First-principles data

[r2SCAN+rVV10] Al0.83Sc0.17N, layered hexagonal, buckling suppressed by constraint, Y dopant on 12.5% of cation sites, 0 GPa, Al34Sc8Y6N48 quasirandom supercell, single configuration: mean Bader charge of Al = 2.50 e, mean Bader charge of Y = 1.95 e, mean Bader charge of Sc = 1.88 e, mean Bader charge of N = -2.33 e
[r2SCAN+rVV10] tetragonal (P42/nmc) Hf0.5Zr0.5O2 co-doped with Al on 12.5% and Si on 6.25% of the cation sites, with compensating vacancies on 3.12% of the O sites, 0 GPa, Hf13Zr13Al4Si2O62 quasirandom supercell, single configuration (remark: the tetragonal cell is distorted, and is tetragonal only on average): mean Bader charge of Al = 2.59 e, mean Bader charge of Hf = 2.73 e, mean Bader charge of Zr = 2.69 e, mean Bader charge of Si = 3.30 e, mean Bader charge of O = -1.41 e
[r2SCAN+rVV10] wurtzite AlN with Mg on 8.33% of the cation sites and Zr on 8.33% of the cation sites, stress-free, one quasi-random Al40Mg4Zr4N48 cell: mean Bader charge of Al = 2.50 e, mean Bader charge of Mg = 1.70 e, mean Bader charge of Zr = 2.29 e, mean Bader charge of N = -2.41 e
[r2SCAN+rVV10] wurtzite AlN doped with 29.2% Sc on the cation sites, 0 GPa, Al34Sc14N48 quasirandom supercell, single configuration: mean Bader charge of Al = 2.50 e, mean Bader charge of Sc = 1.88 e, mean Bader charge of N = -2.32 e
[r2SCAN+rVV10] layered hexagonal (held flat) AlN with Ca on 16.7% of the cation sites and Ti on 16.7% of the cation sites, stress-free, one quasi-random Al32Ca8Ti8N48 cell: mean Bader charge of Al = 2.50 e, mean Bader charge of Ca = 1.40 e, mean Bader charge of Ti = 2.05 e, mean Bader charge of N = -2.24 e
[r2SCAN+rVV10] zinc blende AlN with Zn on 6.25% of the cation sites and Mo on 2.08% of the cation sites, stress-free, one quasi-random Al44Zn3MoN48 cell: mean Bader charge of Al = 2.49 e, mean Bader charge of Zn = 1.07 e, mean Bader charge of Mo = 2.26 e, mean Bader charge of N = -2.40 e
[r2SCAN+rVV10] zinc blende AlN with Mg on 8.33% of the cation sites and O on 8.33% of the anion sites, stress-free, one quasi-random Al44Mg4N44O4 cell: mean Bader charge of Al = 2.49 e, mean Bader charge of Mg = 1.70 e, mean Bader charge of N = -2.49 e, mean Bader charge of O = -1.78 e
[r2SCAN+rVV10] wurtzite Al0.67Sc0.33N doped with 8.33% Y on the cation sites, (0001) film, -1% biaxial strain, one Al28Sc16Y4N48 SQS: mean Bader charge of Al = 2.49 e, mean Bader charge of Sc = 1.87 e, mean Bader charge of Y = 1.96 e, mean Bader charge of N = -2.24 e
[r2SCAN+rVV10] AlN, layered hexagonal, buckling suppressed by constraint, In dopant on 8.33% of cation sites, on a wurtzite-phase (0001) template at -3% epitaxial strain, single quasirandom Al44In4N48 supercell: mean Bader charge of Al = 2.51 e, mean Bader charge of In = 1.59 e, mean Bader charge of N = -2.44 e
[r2SCAN+rVV10] Ca and Ta co-doped wurtzite AlN (25% and 12.5% of cation sites, respectively), 0 GPa, Al30Ca12Ta6N48 quasirandom supercell, single configuration: mean Bader charge of Al = 2.48 e, mean Bader charge of Ta = 2.49 e, mean Bader charge of Ca = 1.43 e, mean Bader charge of N = -2.22 e
[r2SCAN+rVV10] zinc blende Al0.67Sc0.33N with Gd on 4.17% of the cation sites, stress-free, one quasi-random Al30Sc16Gd2N48 cell: mean Bader charge of Al = 2.48 e, mean Bader charge of Sc = 1.86 e, mean Bader charge of Gd = 1.84 e, mean Bader charge of N = -2.25 e
[r2SCAN+rVV10] NaCl-type Al0.75Sc0.25N with Ge on 12.5% of cation sites, compensated by 4.17% cation-site vacancies, 0 GPa, Al28Sc12Ge6N48 quasirandom supercell, single configuration: mean Bader charge of Al = 2.53 e, mean Bader charge of Sc = 1.90 e, mean Bader charge of Ge = 2.08 e, mean Bader charge of N = -2.21 e
[r2SCAN+rVV10] layered hexagonal (held flat) Al0.75Sc0.25N with Be on 4.17% of the cation sites and O on 4.17% of the anion sites, stress-free, one quasi-random Al34Sc12Be2N46O2 cell: mean Bader charge of Al = 2.52 e, mean Bader charge of Sc = 1.88 e, mean Bader charge of Be = 1.75 e, mean Bader charge of N = -2.35 e, mean Bader charge of O = -1.73 e
[r2SCAN+rVV10] antipolar orthorhombic Hf0.5Zr0.5O2 (space group Pbca) in which aluminum substitutes for 3.12% of the cations and fluorine for 1.56% of the anions, 0 GPa, Zr16Hf15AlO63F quasirandom supercell, single configuration: mean Bader charge of Al = 2.60 e, mean Bader charge of Hf = 2.73 e, mean Bader charge of Zr = 2.69 e, mean Bader charge of O = -1.36 e, mean Bader charge of F = -0.83 e
[r2SCAN+rVV10] wurtzite Al0.83Sc0.17N with Y on 2.08% of the cation sites, stress-free, one quasi-random Al39Sc8YN48 cell: mean Bader charge of Al = 2.50 e, mean Bader charge of Y = 1.95 e, mean Bader charge of Sc = 1.88 e, mean Bader charge of N = -2.38 e
[r2SCAN+rVV10] layered hexagonal (held flat) AlN with Sc on 41.7% of the cation sites, clamped to the wurtzite phase's (0001) plane at +1% biaxial strain, one quasi-random Al28Sc20N48 cell: mean Bader charge of Al = 2.51 e, mean Bader charge of Sc = 1.86 e, mean Bader charge of N = -2.24 e
[r2SCAN+rVV10] B1-phase AlN with Ca occupying 8.33% and Ge occupying 8.33% of cation sites, 0 GPa, Al40Ca4Ge4N48 quasirandom supercell, single configuration: mean Bader charge of Al = 2.53 e, mean Bader charge of Ge = 2.13 e, mean Bader charge of Ca = 1.38 e, mean Bader charge of N = -2.40 e
[r2SCAN+rVV10] layered hexagonal AlN co-doped with 8.33 cat% Zn and 8.33 cat% Si, held flat, on a wurtzite-phase (0001) template at +3% epitaxial strain, single quasirandom Al40Zn4Si4N48 supercell: mean Bader charge of Al = 2.53 e, mean Bader charge of Zn = 1.14 e, mean Bader charge of Si = 3.17 e, mean Bader charge of N = -2.47 e
[r2SCAN+rVV10] charge-compensated Al-doped tetragonal Hf0.5Zr0.5O2 (P42/nmc) with Al on 18.8% of cation sites and vacancies on 4.69% of O sites, 0 GPa, Hf13Zr13Al6O61 quasirandom supercell, single configuration (remark: the tetragonal cell is distorted, and is tetragonal only on average): mean Bader charge of Al = 2.59 e, mean Bader charge of Hf = 2.73 e, mean Bader charge of Zr = 2.68 e, mean Bader charge of O = -1.41 e
[r2SCAN+rVV10] charge-compensated Al-doped tetragonal Hf0.5Zr0.5O2 (P42/nmc) with Al on 6.25% of cation sites and vacancies on 1.56% of O sites, ε_xx = ε_yy = 0% referred to the polar phase's (111) plane, this phase's own lowest-energy orientation, one SQS realization, Hf15Zr15Al2O63 (remark: the tetragonal cell is distorted, and is tetragonal only on average): mean Bader charge of Al = 2.59 e, mean Bader charge of Hf = 2.73 e, mean Bader charge of Zr = 2.70 e, mean Bader charge of O = -1.37 e
[r2SCAN+rVV10] Zn and Ti co-doped wurtzite Al0.67Sc0.33N (8.33% and 8.33% of cation sites, respectively), 0 GPa, Al24Sc16Ti4Zn4N48 quasirandom supercell, single configuration: mean Bader charge of Al = 2.49 e, mean Bader charge of Sc = 1.88 e, mean Bader charge of Ti = 2.03 e, mean Bader charge of Zn = 1.09 e, mean Bader charge of N = -2.13 e
[r2SCAN+rVV10] polar orthorhombic (Pca21) HfO2 with Al on 12.5% of the cation sites and Nb on 12.5% of the cation sites, 0 GPa, Hf24Al4Nb4O64 quasirandom supercell, single configuration: mean Bader charge of Al = 2.60 e, mean Bader charge of Hf = 2.73 e, mean Bader charge of Nb = 2.88 e, mean Bader charge of O = -1.36 e
[r2SCAN+rVV10] layered hexagonal (held flat) AlN with Mg on 8.33% of the cation sites and Ti on 8.33% of the cation sites, clamped to the wurtzite phase's (0001) plane at 0% biaxial strain, one quasi-random Al40Mg4Ti4N48 cell: mean Bader charge of Al = 2.53 e, mean Bader charge of Mg = 1.70 e, mean Bader charge of Ti = 2.05 e, mean Bader charge of N = -2.42 e
[r2SCAN+rVV10] wurtzite AlN with Gd on 33.3% of the cation sites, (0001) film at +3% biaxial strain, one quasi-random Al32Gd16N48 cell: mean Bader charge of Al = 2.47 e, mean Bader charge of Gd = 1.87 e, mean Bader charge of N = -2.27 e